Simulation summary

We ran r2SCAN on r2SCAN+rVV10 geometries on reacted Hf(NEt2)4 (turned into C16H41HfN4 (with H from the slab, on O)) on HfO2(-111) (monoclinic, hydroxylated, 2.3 terminal OH nm⁻² + 2.3 bridging OH nm⁻²) (coverage 0.57 per nm²) (remark: other products may be lower) and found that its shift of the vacuum level by the adsorbate (relative to the adsorbate-free surface) is -0.39 eV.
We ran r2SCAN on r2SCAN+rVV10 geometries on intact adsorbed AlI3 on α-cristobalite SiO2 (101) with silanol number α_OH = 4.9 nm⁻² (single silanols) (coverage 0.61 per nm²) and found that its shift of the vacuum level by the adsorbate (relative to the adsorbate-free surface) is 0.26 eV.